Calculations on Ga on As's site next to S on As's site in zinc-blende GaAs in F-43m (charge 0, spin 1/2, about C1 symmetry, nucleus: As with 4 Ga at 2.45 to 2.51 Å, 3.95 Å from the atom with the most spin) with DD-PBE0 on HSE06 geometries (remark: sensitive to the k-mesh; the isotropic part lacks core polarization) yield a ⁷⁵As isotropic hfcc of 52.8 MHz and a b(⁷⁵As) (anisotropic hf term, A∥ = a + 2b) of 22.2 MHz.